{"formula": "GaCo6MgC2", "sg": "Fm-3m", "case": "neutral gallium vacancy (V_Ga), pure-element reservoirs, 40-atom supercell", "xc": "r²SCAN+rVV10", "defect formation energy [eV]": 3.03}
{"formula": "CuC4N2H4Cl2", "case": "neutral Cl vacancy in a sheet, 26-atom cell", "xc": "TASK", "remark": "doubtful", "electron affinity [eV]": 3.61}
{"formula": "Au5Hf3", "sg": "P4/mmm", "case": "(1 1 0) surface, 12.4 Å thick film", "xc": "PBEsol", "surface energy [J/m²]": 1.45}
{"formula": "AlLa6Te2", "sg": "P-62m", "case": "(10-10) surface, 22.4 Å thick film", "xc": "r2SCAN", "surface energy [J/m²]": 0.63}
{"formula": "Cu2HgSiS3Se", "sg": "Cm", "case": "(010) surface, 7.8 Å film", "xc": "r2SCAN", "calculated band gap [eV]": 1.38}
{"formula": "ordered ZnS0.125Se0.875", "sg": "P3m1", "case": "neutral selenium vacancy (V_Se) (site 5 of 7), pure-element reservoirs, 48-atom supercell", "xc": "PBEsol", "defect formation energy [eV]": 3.56}
{"formula": "VCoO4", "sg": "C2/m", "case": "(1 0 0) surface, 16.6 Å thick film", "xc": "HSE06", "electron affinity [eV]": 6.57}
{"formula": "Hf3Ge2", "sg": "P4/mbm", "case": "molybdenum replacing germanium (Mo_Ge), 1 out of 12", "xc": "r2SCAN", "substitution energy [eV]": 3.06}
{"formula": "Mo3VS6Se2", "sg": "P3m1", "xc": "HSE06+D3(BJ)", "density of states within about 0.4 eV of the Fermi level [states/eV per atom]": 0.053, "spin polarisation near the Fermi level [%]": 24.93, "largest spin moment on one atom [μB]": 1.127}
{"formula": "ordered In0.375Ga0.625P0.5As0.5", "sg": "Cm", "xc": "r2SCAN", "hole mass (harmonic mean over directions) [m_e]": 0.184, "energy of mixing from In2PAs and Ga2PAs in the Pmc21 structure [meV/atom]": 29.27}
{"formula": "Zr2GaSb3", "sg": "P-4m2", "case": "Zn substituting for Ga, 1 in 4", "xc": "r²SCAN+SOC", "density of states within about 0.4 eV of the Fermi level [states/eV per atom]": 0.399}
{"formula": "VHf2CN2", "sg": "P3m1", "case": "(11-20) surface, 7.9 Å thick film", "xc": "HSE06", "remark": "doubtful: it includes the strain energy of another functional's geometry", "surface energy [J/m²]": 2.84}
{"formula": "RhLi2K2O4", "sg": "C2/m", "xc": "SCAN", "largest spin moment on one atom [μB]": 0.598}
{"formula": "ZnPd2PtSc4", "sg": "R-3m", "case": "hafnium replacing scandium (Hf_Sc) (14-fold site), 1 out of 16", "xc": "r2SCAN", "substitution energy [eV]": 0.60}
{"formula": "AgRh3NiPt4", "sg": "Fmm2", "xc": "HSE06", "net moment [μB per atom]": 0.79}
{"formula": "GaPt2Mg4Si", "sg": "P-6m2", "case": "(11-20) surface, 10.8 Å thick film", "xc": "r2SCAN", "surface energy [J/m²]": 1.21}
{"formula": "alpha-PbO", "case": "molybdenum replacing lead (Mo_Pb), 1 out of 16", "expt.": "undoped PbO (litharge (α, tetragonal), P4/nmm): band gap = 1.9 eV", "xc": "LC-ωPBE", "remark": "doubtful", "calculated widest gap near the Fermi level [eV]": 4.232}
{"formula": "IrRu2Si3", "sg": "P4/mmm", "case": "(1 0 1) surface, 8.4 Å thick film", "xc": "HSE06", "work function [eV]": 4.47}
{"formula": "ordered CuGaS1.5Te0.5", "sg": "C2", "case": "antimony replacing sulfur (Sb_S) (site 1 of 2), 1 out of 12", "xc": "HSE06", "calculated widest gap near the Fermi level [eV]": 0.640, "calculated gap between filled and empty levels [eV]": 0.000}
{"formula": "V2WO6", "sg": "P42/mnm", "case": "(1 0 0) surface, 4.6 Å thick film", "xc": "HSE12s", "remark": "doubtful: it includes the strain energy of another functional's geometry", "surface energy [J/m²]": 1.13}
{"formula": "RbBe4As2P", "sg": "C2/m", "xc": "PBEsol", "mean distance from As to its 4 nearest neighbours [Å]": 2.234}
{"formula": "Bi2Ge2O7", "sg": "C2/m", "case": "(110) surface, 11.3 Å film", "xc": "HSE06", "calculated band gap [eV]": 3.46}
{"formula": "SrNi2Ga2", "sg": "Fddd", "case": "(010) surface, 7.8 Å film", "xc": "PBEsol", "density of states within about 0.2 eV of the Fermi level [states/eV per atom]": 0.593}
{"formula": "Ac2S2Te", "sg": "P-3m1", "case": "(11-20) surface, 7.3 Å film", "xc": "HSE06", "calculated band gap [eV]": 2.25}
{"formula": "Rh2Ta", "sg": "I41/amd", "xc": "PBEsol", "volume [Å³ per atom]": 14.7}
{"formula": "PdCuSn4", "sg": "Fmmm", "case": "neutral Pd-on-Cu antisite, 24-atom cell", "xc": "r2SCAN", "density of states within about 0.4 eV of the Fermi level [states/eV per atom]": 0.394}
{"formula": "AlCu4Sc", "sg": "F-43m", "case": "gallium replacing aluminum (Ga_Al), 1 out of 4", "xc": "r2SCAN", "density of states within about 0.4 eV of the Fermi level [states/eV per atom]": 0.238}
{"formula": "Ba2SrNSb", "sg": "P4/mmm", "xc": "PBEsol", "bulk modulus [GPa]": 44}
{"formula": "MgAg4Al2", "sg": "R-3m", "case": "(0001) surface, 20.8 Å film", "xc": "PBEsol", "work function [eV]": 4.02}
{"formula": "PbBrI", "sg": "Pnma", "xc": "SG4", "calculated widest gap near the Fermi level [eV]": 2.404, "calculated gap between filled and empty levels [eV]": 2.404}
{"formula": "ZnRuZr2", "sg": "P4/mmm", "case": "platinum replacing ruthenium (Pt_Ru), 1 out of 8", "xc": "HSE06", "substitution energy [eV]": 0.04}
{"formula": "ReInBa2O6", "sg": "Fm-3m", "case": "mercury replacing indium (Hg_In), 1 out of 4", "xc": "PBEsol", "lattice constant a [Å]": 8.251, "mean distance from the doped site to its 6 nearest neighbours [Å]": 2.290, "change in volume per atom [%]": 1.728}